Simulation summary

* La2PdPtGe2N2 (#115): LAK density of states within about 0.2 eV of the Fermi level 0.387 states/eV per atom